gaseous VCpF, name: (cyclopentadienyl)fluorovanadium / binary-encounter-Bethe (BEB) theory on G0W0 levels//ωB97X-D3(BJ) (remark: not checked against measurements) / σ_ion (total, electron impact, 8 eV) 0.0170 Å² / σ_ion (total, electron impact, 10 eV) 0.398 Å² / σ_ion (total, electron impact, 12 eV) 1.22 Å² / σ_ion (total, electron impact, 15 eV) 2.77 Å² / σ_ion (total, electron impact, 20 eV) 6.12 Å² / σ_ion (total, electron impact, 30 eV) 11.1 Å²
Mn on the Ni site at the Σ11 (113)[1-10] symmetric tilt grain boundary in fluorite NiSi2, solute at the most compressed Ni site of the GB, 1 atom per 0.72 nm² / r2SCAN (remark: not checked against measurements) / energy change on moving the solute from a substitutional site in bulk NiSi2 to the segregation site 0.78 eV
SiO2 on (110)-oriented Si, Si dangling bond (backed by three Si, a centre of the Pb family) near the interface, 0.9 Å into the Si from interface 1, total charge 0, reaction: Si• + H2S → Si-SH + H / r2SCAN+rVV10 (remark: one path at one site in one model; the bonds that change differ from those named; the released atom ends up bonded, not free; the products have a lower arrangement; not checked against measurements) / energy change from the isolated neutral dangling bond and gaseous H2S to the final state 0.06 eV
pair of carbon atoms replacing neighboring sulfur atoms on opposite faces of a free-standing 2H-phase MoS2 monolayer / rev-vdW-DF2 (remark: not checked against measurements) / formation energy when neutral (from graphite and α-S) 7.08 eV
interface diffusion of Ag along the Cu(111)‖3C-SiC(111) coincidence interface (Si-terminated 3C-SiC), 13:9 coincidence cell, rotation angle 13.9°, SiC strained by -1.4% and -1.4% / r2SCAN (remark: this method missed its lab check; an idealized interface) / energy change on segregation from the lowest-energy site in bulk Cu (negative if energetically favourable) -0.08 eV
an O vacancy with added NH near the interface of amorphous Al2O3 on β-Ga2O3(-201), 1.1 Å into the amorphous Al2O3 from interface 1 / TASK (remark: one site in one model; shallow levels aren't counted; the passivant doesn't stay bonded at the defect; includes a wider rearrangement of the stack; a charge that is stable in HSE06 wasn't tried in r2SCAN) / favored defect charge state with the Fermi level at EV of β-Ga2O3 3 e / favored defect charge state with the Fermi level at EC of β-Ga2O3 0.00 e
free-standing (100) slab of tetragonal (P42/nmc) Hf0.5Zr0.5O2 with 8 cation layers, 3.6 x 3.6 x 5.2 Å reference cell for hkl, interleaved Hf and Zr planes, top and bottom surfaces each with 3 HCl adsorbed per 37 Å² cell / r2SCAN+rVV10 (remark: not checked against measurements) / average bond length d_avg in cation layer 1 from the surface (mean of both sides of the slab) 2.202 Å / average bond length d_avg in cation layer 2 from the surface (mean of both sides of the slab) 2.177 Å / average bond length d_avg in cation layer 3 from the surface (mean of both sides of the slab) 2.157 Å / average bond length d_avg in cation layer 4 from the surface (mean of both sides of the slab) 2.155 Å
cubic boron monoarsenide in F-43m, interstitial Au / r2SCAN / QTAIM charge of the Au atom with the defect in the +1 charge state -0.35 e / QTAIM charge of the Au atom with the defect in the 0 charge state -0.39 e / QTAIM charge of the Au atom with the defect in the -1 charge state -0.50 e
SiH4* decomposition to SiH3* and H* on the (321) face of molybdenum carrying 1.8 acetylacetonate groups per square nanometer, 1.67 nm² cell, acac: acetylacetonate / rev-vdW-DF2 (remark: not checked against measurements; an adsorbed state may be short-lived; it may split as it lands; the layer has a lower arrangement that the search missed) / reaction energy with each species adsorbed separately -1.83 eV
amorphous ternary oxide containing gallium and zinc in a mole ratio of 1 to 2, Zn atom (bonded to 4 O at 1.92 to 2.10 Å), defect-free, melt-quenched sample 7 / LAK on r2SCAN geometries (remark: such values missed their lab check; a learned potential made the glass; the sign means little, as η is near 1) / ⁶⁷Zn NQCC (C_Q) 18.8 MHz
monoclinic HfO2(001), bare and reconstructed, one impact of a neutral 25 eV Ar atom, normal incidence (θ = 0°), target point 0.1 Å from the highest Hf atom, passing 1.72 Å from O at top level and 0.10 Å from Hf 0.9 Å beneath the top, slab held at 0 K, depth below the uppermost host atom (negative values above it) / r2SCAN molecular dynamics (remark: one trajectory, not a mean) / distance from the projectile to the nearest atom at 1.2 fs 3.87 Å / distance from the projectile to the nearest atom at 7.1 fs 3.30 Å / distance from the projectile to the nearest atom at 13 fs 2.77 Å / distance from the projectile to the nearest atom at 18.9 fs 2.32 Å / distance from the projectile to the nearest atom at 26.2 fs 1.74 Å / distance from the projectile to the nearest atom at 30.2 fs 1.57 Å
alpha-aluminium oxide in R-3c, pair made of Mg at the Al position and Mg at the Al position, most stable configuration of each charge state / HSE06 (remark: the supercell may bias an open shell's anisotropy; not checked against measurements) / strain derivative of the defect formation energy, dE_f/dε, for biaxial tension in the (001) plane, q = -1, EF at the VBM -337 meV/% / dE_f/dε for uniaxial stress ∥ [100] (ε > 0 in tension, q = -1, EF = E_VBM, min. over orientations) -134 meV/% / max. dE_f/dε over orientations (uniaxial stress ∥ [100], tensile ε > 0, q = -1, EF = E_VBM) -101 meV/%
amorphous In-Ga-Zn-O (In:Ga:Zn = 2:1:3), O atom (neighbours Zn at 1.98 Å (which has 4 O), In at 2.08 Å (5 O), Zn at 2.28 Å (5 O), In at 2.30 Å (5 O); 2.66 Å from the defect) at interstitial H (charge -1; as H on metal; nearest metals Zn at 1.6 Å, In at 1.9 Å, In at 3.1 Å, In at 3.3 Å and Zn at 3.5 Å) / HSE06 on r2SCAN geometries (remark: such values missed their lab check; a learned potential made the glass; usually not the lowest form at this charge) / ¹⁷O quadrupole coupling C_Q (eQV_zz/h) 4.22 MHz / η (EFG) 0.15
diamond (carbon), substitutional Au, charge -1, spin 1, about C3v symmetry, nucleus: C with 4 C at 1.47 to 1.56 Å, 2.66 Å from the atom with the most spin, mean of 3 alike / HSE06 / ¹³C isotropic hyperfine parameter a_iso -8.06 MHz / axial component b of the carbon-13 hyperfine tensor (A∥ = a + 2b) 0.34 MHz / site spin magnetisation (Voronoi-cell integration) -0.007 electrons / PAW-sphere s spin population of the atom -0.003 electrons / p-projected spin magnetization within the atom's PAW sphere -0.010 electrons
bare GaN(10-10) surface, C atom (bonded to 3 H and C; one of 2 alike) of intact adsorbed iPrOH, surface coverage 1.01 nm⁻² / PBEsol ΔSCF on r2SCAN+rVV10 geometries (remark: its lab check passed, but had no case like this; at best metastable, as a reacted form is lower) / binding energy Eb of the carbon 1s level with respect to the vacuum level of the surface without adsorbates (calibrated to one measured line) 289.96 eV
amorphous ternary oxide containing indium and gallium in a mole ratio of 1 to 2, O atom (neighbours Ga at 1.85 Å (which has 4 O), Ga at 1.86 Å (4 O), Ga at 1.96 Å (5 O); 3.0 Å from the defect) at an O vacancy (charge +2; the missing O was bonded to 3 Ga; nearest metals Ga at 2.2 Å, Ga at 2.6 Å, Ga at 2.6 Å, Ga at 3.1 Å and Ga at 3.2 Å) / r2SCAN (remark: such values missed their lab check; a learned potential made the glass; includes a lasting rearrangement of the glass) / ¹⁷O quadrupole coupling C_Q (eQV_zz/h) 6.05 MHz / η (EFG) 0.65
reaction Ru(tmm)(CO)3* → Ru(tmm)(CO)2* + CO* on Ru(10-15) precovered with 8.9 O per nm², 1.69 nm² cell, tmm: trimethylenemethane / rev-vdW-DF2 (remark: this method missed its lab check on clean surfaces' barriers; the layer rearranges into a higher form than its reference, and a lower one may exist; an adsorbed state may be short-lived; the layer has a lower arrangement that the search missed; the barrier may be far too high, as the path may not begin at the reactant's lowest pose; the search may have missed a lower arrangement of the layer) / energy barrier for the surface reaction from the adsorbed initial state 0.50 eV
the gas-phase dissociative ionization e⁻ + Cu(nacnac)(CNMe) → Cu(CNMe) + nacnac⁺ (rearranged) + 2 e⁻, CNMe: methyl isocyanide, nacnac: N,N'-dimethyl-2,4-pentanediiminato / r2SCAN-D4//ωB97X-D3(BJ) (remark: not checked against measurements) / thermodynamic threshold energy at 0 K 8.95 eV
gas-phase abstraction Ir(EtCp)(CO)2 + H → Ir(cyclo[C(CHCH3)CHCHCHCH])(CO)2 + H2 / ωB97X-D3(BJ) / molar activation entropy from infinitely separated reactants along the doublet reaction path at 1 bar and 298 K -99.5 J/(mol K) / ΔE_ZPE (doublet TS minus separated reactants) -6.9 kJ/mol
diamond cubic elemental silicon in Fd-3m, substitutional Cl, charge 0, spin 1/2, about C1 symmetry, nucleus: Si with 4 Si at 2.35 to 2.36 Å, 3.63 Å from the atom with the most spin / HSE06 (remark: may be spin-contaminated; the isotropic part lacks core polarization) / isotropic hyperfine constant a(²⁹Si) -42.8 MHz / axial spin-dipolar term b of the ²⁹Si A-tensor (A∥ = a_iso + 2b) -3.42 MHz
Ag at the Σ3 (112)[1-10] symmetric tilt grain boundary in fcc Ir, substituting on the most compressed Ir site, one solute atom per 0.72 nm² / r2SCAN (remark: this method missed its lab check) / E_seg relative to a substitutional site in bulk Ir (negative if bound) 0.16 eV
one excess Mn atom in methyl-terminated silicate glass (SiCOH) having 2 methyl groups per 3 Si atoms, in the 0 charge state, mean over the most stable site of each cell / r2SCAN+rVV10 on r2SCAN geometries (remark: not checked against measurements; the glass is a bond-switching model) / dissolution energy relative to bulk Mn 2.18 eV / solution energy referenced to the isolated Mn atom -1.28 eV
reaction of AlH(CH3)2 with CH3SH to form AlH(CH3S)(CH3) and CH4 in the gas phase / transition-state theory with Eckart tunneling on PW6B95-D3(BJ)//ωB97X-D3(BJ) (remark: the same calculation in ωB97M-V missed its lab check on rates) / common logarithm of the high-pressure limiting rate coefficient in cm³ molecule⁻¹ s⁻¹ at 100 °C -16.1 / common logarithm of the high-pressure limiting rate coefficient in cm³ molecule⁻¹ s⁻¹ at 200 °C -15.8 / common logarithm of the high-pressure limiting rate coefficient in cm³ molecule⁻¹ s⁻¹ at 300 °C -15.5 / common logarithm of the high-pressure limiting rate coefficient in cm³ molecule⁻¹ s⁻¹ at 400 °C -15.3
reaction Al(CH3CH(CH2)CH3)* + H* → Al* + CH3CH(CH3)CH3* on Al-terminated D023-ZrAl3(110) / RPBE//rev-vdW-DF2 / E_act vs. separately adsorbed reactants 1.77 eV
transition state of the gas-phase protolysis MoCp2Cl2 + HCl → MoCpCl3 + CpH, on the singlet potential energy surface / ωB97X-D3(BJ) (remark: spin-contaminated) / distance between the H and C atoms of the bond being made 1.49 Å / Mayer bond order of the incipient H···C bond 0.33
C on O's site with added H near the interface of amorphous HfO2 on amorphous In2O3, 6.4 Å into the amorphous In2O3 from interface 1 / HSE06 (remark: one site in one model; one charge is only metastable; includes a wider rearrangement of the stack; an unsure charge correction; this method missed its lab check) / (+7/+5) charge transition level above the a-In2O3 VBM 3.32 eV / (+5/+4) charge transition level above the a-In2O3 VBM 6.68 eV
amorphous-phase In2O3, O atom (bonded to 4 In; to 3 In without the defect; 2.19 Å from the defect) at interstitial H (charge -1; as a hydroxyl; nearest metals In at 2.4 Å, In at 2.6 Å, In at 2.6 Å, In at 2.9 Å and In at 2.9 Å) / r2SCAN (remark: not checked against measurements; a learned potential made the glass; it may ionize in a larger cell; metals trap two of the electrons, and in HSE06 such forms are almost never as stable as charge +1; includes a lasting rearrangement of the glass; without the cell's charged background, about 0.2 eV higher per unit of positive charge; with the core hole its sign may differ) / initial-state O 1s core-level binding energy shift relative to the O average in the defect-free film -0.22 eV / ΔEB(O 1s, initial state) with respect to the same site in the defect-free cell -0.19 eV
aluminium nitride in P6_3mc, cleavage fracture along a (10-10) sheet of Ni_i defects, WZ structure, 1 Ni per 4 primitive 2D cells (1.62 per nm²), cell charge q = 0, cut where the layer spacing is 1.79 Å, Al and N outermost on each face, Ni on the cleaved face after relaxation / r2SCAN / Bader charge on Ni -0.17 e / minimum Ni-N distance 1.812 Å / z(Ni) − z(topmost host atom) 1.44 Å
AlI3(ads) on Al3Sc(111) (Al/Sc-terminated, precovered with Cp at 3.0 × 10¹⁴ cm⁻²), surface cell area 2.03 nm² / optB88-vdW//rev-vdW-DF2 (remark: the same calculation in rev-vdW-DF2 missed its lab check on clean surfaces; an adsorbed state may be short-lived; may include a further rebuilding of the surface) / surface binding energy of the adsorbate, Eb (negative if bound) -1.23 eV
α-cristobalite SiO2(101) with 4.9 Q³ silanols/nm², surface O atom (bonded to Si, and to V of the adsorbate; 0.1 Å above the adsorbate-free surface's top heavy atom) beside the adsorbed product of the step O-VOCl2* + H2O → O-VCl2(OH)2* (earlier: VOCl3 binds at O-H and loses Cl as HCl), surface coverage 0.61 nm⁻² / PBEsol ΔSCF on r2SCAN+rVV10 geometries (remark: its lab check passed, but had no case like this; the product may have lower forms) / binding energy Eb of the oxygen 1s level with respect to the vacuum level of the surface without adsorbates (calibrated to one measured line) 537.31 eV / O 1s relative binding energy (substrate line set to zero) -0.63 eV
Si substituting for Ni at the coincidence interface of Si-terminated NiSi2(111) with Ta-terminated WC-type TaN(0001), one antisite atom per 0.88 nm², matched at 7:12 surface cells, rotated by 10.9°, TaN strained by -1% and -1% / r2SCAN (remark: this method missed its lab check; an idealized interface, with no sites tried inside the TaN; the host has moments that may be an artifact; the conductor would break within itself first) / Rice–Wang ΔW_sep per antisite atom, antisite on the TaN fracture surface (negative = embrittling) -0.44 eV / areal change in work of separation, antisite atom on the TaN fracture surface -0.08 J m-2
bare W(110), surface W atom (bonded to 10 W, and to Cl of the adsorbate; 0.1 Å above the adsorbate-free surface's top heavy atom; one of 2 alike) beside intact adsorbed Si(nPr)Cl3, coverage 0.88 per nm² / RPBE ΔSCF on r2SCAN+rVV10 geometries (remark: its lab check passed, but had no case like this; at best metastable, as a reacted form is lower) / W 4f7/2 BE (vs. EF, one-point calibration to experiment) 31.24 eV / W 4f7/2 relative binding energy (substrate line set to zero) -0.15 eV